Task: estimate the PBEsol + Landauer transport result for Zn at the Σ5 (210)[001] symmetric tilt grain boundary of Cu (fcc) (substitutional (Cu replaced), solute loading 3.5 atoms per nm²) (remark: the same calculation in r2SCAN missed its lab check on pure metals' clean boundaries; may not be converged).
Answer: excess specific resistance relative to the clean boundary -0.015 fΩ m², specific resistance (resistance × area) 0.124 fΩ m², average electron reflection coefficient 12.6 % and Landauer–Büttiker conductance per unit area 1.014 ×10¹⁵ S/m²

Q: What does PBEsol + Landauer transport give for C at the Σ3 (112)[1-10] symmetric tilt grain boundary (coherent twin) in bcc Mo (interstitial, 1.37 solute atoms per nm²) (remark: the same calculation in r2SCAN missed its lab check on pure metals' clean boundaries)?
A: The excess specific resistance relative to the clean boundary is 0.029 fΩ m², the specific resistance (resistance × area) is 0.671 fΩ m², the average electron reflection coefficient is 45.4 % and the Landauer–Büttiker conductance per unit area is 0.6772 ×10¹⁵ S/m².

Q: What does LAK + Landauer transport give for the F interstitial solute at the 70° (10 6̄ 4̄ 1)/(8 6̄ 2̄ 9̄) asymmetric GB in hcp-Ru (rank 11 among 79 sites, lowest MLIP energy first, solute density 0.99 nm⁻²) (remark: the same calculation in r2SCAN missed its lab check on pure metals' clean boundaries)?
A: The excess specific resistance relative to the clean boundary is 0.099 fΩ m², the specific resistance (resistance × area) is 0.864 fΩ m², the electron reflection coefficient R (mean), (10 6̄ 4̄ 1) side incidence is 55.0 %, the electron reflection coefficient R (mean), (8 6̄ 2̄ 9̄) side incidence is 60.4 % and the Landauer–Büttiker conductance per unit area is 0.6681 ×10¹⁵ S/m².

Q: What does r²SCAN + Landauer transport give for titanium at the (001) twist boundary (Σ5) of fcc rhodium (substitutional (Rh replaced), solute loading 1.38 atoms per nm²) (remark: this method missed its lab check on pure metals' clean boundaries; may not be converged)?
A: The excess specific resistance relative to the clean boundary is 0.050 fΩ m², the specific resistance (resistance × area) is 0.448 fΩ m², the average electron reflection coefficient is 51.6 % and the Landauer–Büttiker conductance per unit area is 1.152 ×10¹⁵ S/m².